{"formula": "Ag4BrF2", "sg": "P4/mmm", "xc": "r²SCAN+rVV10", "magnetization M [μ_B/atom]": 0.00}
{"formula": "Ba2CuScO4", "sg": "P4/mmm", "xc": "r²SCAN", "magnetization M [μ_B/atom]": 0.00}
{"formula": "LiNbF6", "sg": "R-3", "xc": "r²SCAN+rVV10", "magnetization M [μ_B/atom]": 0.00}
{"formula": "GaGeS", "sg": "R-3m", "xc": "r²SCAN+rVV10", "magnetization M [μ_B/atom]": 0.00}